DFT (PBEsol) run on Sr2AlInSn2 (P63mc, hexagonal) finished: energy of mixing from SrInSn and SrAlSn in the P63/mmc structure = 7.837 meV/atom
DFT (PBEsol) run on Ga2Al3P4As (Cm, monoclinic) finished: formation energy = -0.47 eV/atom
PET-OMat-S (machine-learned potential) run on ordered Ge0.5Si2.5C (R3m, rhombohedral), (11-20) face, 4.9 Å film finished: surface energy = 1.04 J/m2
DFT (PBEsol) run on wurtzite AlN (P63mc), Zn substituting for Al, 1 in 24 finished: net spin moment of the cell = 0.924 μB, largest spin moment on one atom = 0.211 μB
DFT-LDA run on CaPbS2 (R-3m, rhombohedral), (11-20) face, 8.1 Å film (remark: doubtful: it includes the strain energy of another functional's geometry) finished: surface energy = 0.74 J/m2
DFT (PBE) run on thallium indium disulfide-II, v_{In}^0, 28-atom cell, from the pure elements (remark: doubtful: it includes the strain energy of another functional's geometry) finished: formation energy = 3.93 eV
DFT-LDA run on Ca2ZnSn (Amm2) (remark: doubtful: it relaxed to a cell whose proportions differ from the given one's by over 8%) finished: volume = 25.7 Å³/atom
r2SCAN meta-GGA run on IrO2 (iridium oxide) (P42/mnm, tetragonal), Ga_{Ir}, 1 in 8 finished: lattice constant a = 4.506 Å, lattice constant c = 3.155 Å, mean distance from the doped site to its 6 nearest neighbours = 1.973 Å, change in volume per atom = -0.816 %
HSE06@PBE run on HfO2, (100) film, about 10 Å thick, with S for the outermost O finished: electron affinity = 4.54 eV
revTPSS run on ordered Ba0.5Sr0.5F2 (R-3m, rhombohedral), (11-20) face, 6.4 Å film (remark: doubtful: it includes the strain energy of another functional's geometry) finished: surface energy = 0.46 J/m2
PW91 run on Cu3BrI2 (Imm2, orthorhombic), (100) face, 6.3 Å film finished: electron affinity = 2.92 eV
DFT (PBEsol) run on Cu3Ni (Pm-3m, cubic) finished: shear modulus (Hill average) = 60.86 GPa, Young's modulus (Hill average) = 164.5 GPa, energy of mixing from Ni and Cu in the Fm-3m structure = 15.92 meV/atom, Poisson's ratio (Hill average) = 0.351, longitudinal speed of sound in a polycrystal = 5.316 km/s, transverse speed of sound in a polycrystal = 2.546 km/s
DFT (PBE) run on Ni3Al4 (C2/m, monoclinic), (001) face, 13.6 Å film finished: density of states within about 0.2 eV of the Fermi level = 0.505 states/eV per atom
r²SCAN+D3(BJ) run on Sn2SSe2Te (Pm, monoclinic), ultrathin sheet, 2 layers (remark: doubtful: the gap is so narrow that the bands may be crossed or inverted) finished: computed smallest direct gap = 0.302 eV
DFT-LDA run on HfPtSe4 (P-3m1, trigonal), Br_{Se} (next to 3 Pt), 1 in 16 (remark: doubtful) finished: density of states within about 0.4 eV of the Fermi level = 0.232 states/eV per atom
HSE06 hybrid DFT run on YScAlN3 (P3m1, trigonal) finished: computed widest gap near the Fermi level = 1.327 eV, computed gap between filled and empty levels = 1.327 eV